{"formula": "Cr2CoO8", "sg": "P-1", "xc": "r2SCAN+U", "density [g/cm³]": 3.32, "energy above competing phases [meV/atom]": 143}
{"formula": "SnIr2Hf2", "sg": "P3m1", "xc": "PBE", "density [g/cm³]": 14.30, "energy above competing phases [meV/atom]": 27, "cohesive energy [eV/atom]": 6.90}
{"formula": "TlYb3N", "sg": "Pm-3m", "xc": "r2SCAN", "density [g/cm³]": 11.12, "energy above competing phases [meV/atom]": -32, "cohesive energy [eV/atom]": 3.54, "states at Fermi level [per eV per atom]": 3.10}
{"formula": "Be11C4N2", "sg": "R-3m", "xc": "r2SCAN", "density [g/cm³]": 2.41, "energy above competing phases [meV/atom]": 57, "cohesive energy [eV/atom]": 5.32}
{"formula": "Mn4O3Se", "sg": "P-4m2", "xc": "r2SCAN+rVV10", "density [g/cm³]": 4.90, "cohesive energy [eV/atom]": 4.77}
{"formula": "NbRhBa2O6", "sg": "Fm-3m", "xc": "r2SCAN", "density [g/cm³]": 7.08, "cohesive energy [eV/atom]": 5.97}
{"formula": "Gd2CuAuGe2", "sg": "Pmc21", "xc": "r2SCAN", "density [g/cm³]": 9.75, "energy above competing phases [meV/atom]": 5, "cohesive energy [eV/atom]": 4.65, "states at Fermi level [per eV per atom]": 0.12}
{"formula": "In4IrMgLa", "sg": "P4/mmm", "xc": "r2SCAN", "density [g/cm³]": 8.03, "energy above competing phases [meV/atom]": 48, "cohesive energy [eV/atom]": 3.67, "states at Fermi level [per eV per atom]": 0.35}
{"formula": "Mn4As2Te", "sg": "R3m", "xc": "r2SCAN+rVV10", "density [g/cm³]": 5.57, "cohesive energy [eV/atom]": 3.62}
{"formula": "Sn3Ni2Sc3Li3", "sg": "P3m1", "xc": "r2SCAN", "density [g/cm³]": 5.59, "cohesive energy [eV/atom]": 3.81}
{"formula": "FeRb2F5", "sg": "Pnma", "xc": "r2SCAN+U", "density [g/cm³]": 4.07, "energy above competing phases [meV/atom]": -23}
{"formula": "AlBe2NaO4", "sg": "P-3m1", "xc": "r2SCAN", "density [g/cm³]": 3.36, "energy above competing phases [meV/atom]": 67, "cohesive energy [eV/atom]": 5.78}
{"formula": "PdTlF3", "sg": "Pm-3m", "experiment": "density 7.67 g/cm³ (perovskite, X-ray)", "xc": "r2SCAN", "density [g/cm³]": 7.68, "energy above competing phases [meV/atom]": -53, "cohesive energy [eV/atom]": 3.44}
{"formula": "Rb2SeBr2F4", "sg": "I4/mmm", "xc": "r2SCAN+rVV10", "density [g/cm³]": 3.59, "energy above competing phases [meV/atom]": 43, "cohesive energy [eV/atom]": 3.16}
{"formula": "NpPd2Si2", "sg": "I4/mmm", "xc": "r2SCAN", "density [g/cm³]": 9.65, "energy above competing phases [meV/atom]": -67, "cohesive energy [eV/atom]": 5.22, "states at Fermi level [per eV per atom]": 0.56}
{"formula": "InSc3N4", "sg": "Pm-3m", "xc": "r2SCAN", "density [g/cm³]": 5.41, "energy above competing phases [meV/atom]": 89, "cohesive energy [eV/atom]": 5.77}